First-principles data

- MnPd$_{2}$Ga in Fm$\bar{3}$m: r2SCAN+rVV10 density of states within about 0.2 eV of the Fermi level 0.422 states/eV per atom, mean Fermi velocity 7.742 10⁵ m/s, spin polarisation near the Fermi level -18.05 %, largest spin moment on one atom 4.164 μB
- dibismuth triselenide in P$\bar{3}$m1: r2SCAN-L (remark: doubtful: it includes the strain energy of another functional's geometry) energy of formation -0.4 eV/atom; vs experiment: Bi2Se3 (R-3m): formation enthalpy -145.5 kJ/mol (298.15 K)
- NbAg4 in I4/m: DFT-r2SCAN density of states within about 0.2 eV of the Fermi level 0.927 states/eV per atom
- GaSiS in R-3m, on the lattice of GaGeS: DFT-HSE06 computed band gap 1.4 eV
- LiMnBr$_{4}$ in I$\bar{4}$: DFT-r2SCAN shear modulus (Hill average) 3.39 GPa, Young's modulus (Hill average) 8.57 GPa, highest zone-centre vibration of the computed cell 339.2 cm⁻¹, largest spin moment on one atom 3.799 μB, Poisson's ratio (Hill average) 0.265, longitudinal speed of sound in a polycrystal 1.768 km/s
- CsIrTe$_{2}$ in R$\bar{3}$m, +0.75% [0001] uniaxial strain: DD-r2SCANH computed smallest direct gap 1.665 eV
- Cu$_{2}$CdSiS$_{3}$Se in Cm: MACE-MPA-0 (machine-learned potential) energy of formation -0.5 eV/atom
- HfZrSn2Se4Te4 in C2/m: optB86b-vdW (remark: doubtful: it includes the strain energy of another functional's geometry) energy of mixing from HfSnSe2Te2 and ZrSnSe2Te2 in the P-3m1 structure 0.265 meV/atom
- SnWS$_{2}$Te$_{2}$ in P3m1: rVV10 (remark: without LO-TO splitting) top optical phonon 350 cm-1
- Tl$_{2}$SnZn$_{2}$Te$_{4}$ in C2/m, at the lattice parameters of Cs$_{2}$SnZn$_{2}$Te$_{4}$: DFT (LDA) computed smallest direct gap 0.765 eV
- V$_{3}$AlC$_{2}$ in P6$_{3}$/mmc: PET-MAD-S 1.6 (machine-learned potential) elastic constant C44 163.7 GPa, Poisson's ratio (Hill average) 0.168, longitudinal speed of sound in a polycrystal 8.617 km/s, transverse speed of sound in a polycrystal 5.444 km/s, elastic Debye temperature 804.9 K
- antimony(III) bromide in P$\bar{1}$, under 2 GPa: HSE06+D3(BJ) computed band gap 2.7 eV
- Ti$_{6}$InSi in P$\bar{6}$m2: DFT-HSE06 computed band gap 0.0 eV
- FrIrF6 in R-3: DFT-PBEsol transverse speed of sound in a polycrystal 0.883 km/s, elastic Debye temperature 109.9 K
- W2VMo3Cr2 in I4mm: DFT-PBEsol bulk modulus 278 GPa
- ordered Ga$_{0.6}$Al$_{0.4}$P$_{0.8}$As$_{0.2}$ in R3m: DFT-PBEsol transverse speed of sound in a polycrystal 3.603 km/s, elastic Debye temperature 433.8 K